Computed values

BaPtZn(11-20) surface (#187), 13.2-Å-thick slab by HISS => theoretical E_g 0.00 eV